First-principles data

monoclinic Ir3 Rh1 in C2/m; PET-OMat-S (machine-learned potential); formation energy -0.02 eV per atom